GGA-PBEsol predicts that the (101) facet of Ba₂LaRh (P4/nmm, tetragonal) (t_film = 8.0 Å) has a surface energy of 0.62 J/m2.